Calculated properties

Q: What does r2SCAN give for LiSn2Se3 (Cmcm)?
A: The r2SCAN logarithmically averaged phonon energy ħω_log is 9.4 meV, the clean-limit London penetration depth (r2SCAN) is 73 nm, the r2SCAN superconducting coherence length in the clean limit is 48 nm, the Fermi-surface variation of the superconducting energy gap Δ calculated with r2SCAN is 36 % and the r2SCAN-calculated λ × mean-squared phonon energy is 138 meV².

Task: estimate the HSE06+D3 result for KCdSb (Pnma).
Answer: calculated E$_g$^dir 0.92 eV and density 5.35 g/cm3

Q: What does PBE with spin-orbit coupling, by independent particles and with the shift to HSE06's gap give for AuGaO3 (Pmma) (gap: HSE06, wavelength: 589, thickness: 500)?
A: The IPA optical dielectric constant including spin-orbit interaction is 5.26.

Q: What does r2SCAN give for LiRh$_6$BeP$_3$ (P$\bar{6}$m2)?
A: The volume per atom is 13.2 Å³/atom.

Q: What does r2SCAN+rVV10 give for CaBrCl (Pbca)?
A: The volume per atom is 26.3 Å³/atom.

Q: What does r2SCAN+rVV10 give for GeIBr (Pnma)?
A: The formation energy is -0.41 eV/atom.

Task: estimate the r2SCAN with independent particles and HSE06's gap result for RbSbS2 (C2/c) (gap: HSE06, wavelength: 589, thickness: 500).
Answer: ion-clamped dielectric constant within the independent-particle approximation (IPA) 5.12

Task: estimate the r2SCAN result for K$_3$Cu$_4$Se$_4$ (C2/m) (wavelength: 633, thickness: 10).
Answer: lowest plasma energy ħω_p over all polarisations 0.12 eV, energy width ΔE of the transparent range above the lowest plasmon resonance 0.09 eV, spectral reflectance at 633 nm 17 %, negative of the ratio of the real to the imaginary part of the permittivity at 633 nm 0.00, CIELAB lightness 50 and CIELAB red–green component -2